Computed values

crystal; space group; system; theory; remark; result
α-quartz SiO2; P3221; Sn on Si's site next to Zr on Si's site, charge +1, spin 1/2, about C1 symmetry, nucleus: Si with 4 O at 1.59 to 1.63 Å, 3.71 Å from the atom with the most spin; PBEsol on HSE06 geometries; -; net spin on the atom (in its Voronoi cell) 0.000 electrons
4H-SiC; P63mc, No. 186; complex formed by As on the Si site and Mg on the Si site, 4H polytype, charge 0, spin 1/2, on the quasi-cubic site of Si and the quasi-cubic site of Si, about C1 symmetry, nucleus: Si with 4 C at 1.85 to 1.89 Å, 1.85 Å from the atom with the most spin, the higher in isotropic coupling's size of 2 such; DD-PBE0 on HSE06 geometries; -; net spin on the atom (in its Voronoi cell) 0.003 electrons
GaAs; -; Na on the Ga site, charge -1, spin 1/2, about C3v symmetry, nucleus: Ga with 4 As at 2.44 to 2.45 Å, 5.84 Å from the atom with the most spin, mean of 3 alike; r²SCAN on HSE06 geometries; -; net spin on the atom (in its Voronoi cell) 0.013 electrons
monoclinic HfO2; P21/c; Mg on Hf's site next to Sc on Hf's site, charge 0, spin 1/2, about C1 symmetry, nucleus: Hf with 7 O at 2.03 to 2.30 Å, 2.3 Å from the atom with the most spin; DD-PBE0 on HSE06 geometries; -; net spin on the atom (in its Voronoi cell) -0.001 electrons
InP; -; complex formed by a P-on-In antisite and a P-on-In antisite, charge +1, spin 1/2, about C1 symmetry, nucleus: P with 4 In at 2.56 to 2.59 Å, 4.21 Å from the atom with the most spin; r²SCAN on HSE06 geometries; this charge is never the stable one; net spin on the atom (in its Voronoi cell) 0.031 electrons
β-Si3N4; -; interstitial Rh, charge 0, spin 1/2, about C1 symmetry, nucleus: Si with 4 N at 1.74 to 1.76 Å, 2.52 Å from the atom with the most spin; PBEsol on HSE06 geometries; -; net spin on the atom (in its Voronoi cell) -0.005 electrons
Si; -; complex formed by an Au substitutional and interstitial Cr, charge +1, spin 1, about C3v symmetry, nucleus: Si with 3 Si at 2.35 to 2.40 Å, 1 Au at 2.49 Å and 1 Cr at 2.72 Å, 2.72 Å from the atom with the most spin, mean of 3 alike; DD-PBE0 on HSE06 geometries; may be spin-contaminated; net spin on the atom (in its Voronoi cell) -0.143 electrons
C; Fd-3m, No. 227; complex formed by a B substitutional and a N substitutional, charge -1, spin 1/2, about Cs symmetry, nucleus: C with 4 C at 1.53 to 1.55 Å, 2.36 Å from the atom with the most spin; r²SCAN on HSE06 geometries; -; net spin on the atom (in its Voronoi cell) 0.025 electrons
monoclinic ZrO2; -; Rh on the Zr site, charge +1, spin 1, about C1 symmetry, nucleus: Zr with 7 O at 2.03 to 2.32 Å, 3.45 Å from the atom with the most spin; r²SCAN on HSE06 geometries; -; net spin on the atom (in its Voronoi cell) 0.001 electrons
HfZrO4; Pc, No. 7; complex formed by La on the Hf site and a vacant O site, polar orthorhombic phase, Hf and Zr in alternate (001) planes, charge +2, spin 1/2, on the O site with 2 Hf and 1 Zr at a mean 2.11 Å, about C1 symmetry, nucleus: Hf with 7 O at 2.01 to 2.24 Å, 2.2 Å from the atom with the most spin; HSE06 hybrid DFT; the defect's images may have set the spin's place; "net spin on the atom (in its Voronoi cell) -0.018 electrons; net s spin on the atom (in its PAW sphere) -0.001 electrons; net p spin on the atom (in its PAW sphere) -0.001 electrons; net d spin on the atom (in its PAW sphere) -0.017 electrons"
zinc-blende GaP; F-43m; O on P's site next to a vacancy of Ga, charge -1, spin 1/2, about C1 symmetry, nucleus: Ga with 4 P at 2.34 to 2.38 Å, 2.34 Å from the atom with the most spin; HSE06 hybrid DFT; -; "net spin on the atom (in its Voronoi cell) 0.006 electrons; net s spin on the atom (in its PAW sphere) -0.003 electrons; net p spin on the atom (in its PAW sphere) -0.002 electrons; net d spin on the atom (in its PAW sphere) 0.007 electrons"
sinoite (Si2N2O); -; complex formed by C on the N site and C on the N site, charge 0, spin 1, about C1 symmetry, nucleus: Si with 1 O at 1.62 Å, 1 N at 1.72 Å and 2 C at 1.81 to 1.82 Å, 1.82 Å from the atom with the most spin; r²SCAN on HSE06 geometries; -; net spin on the atom (in its Voronoi cell) 0.025 electrons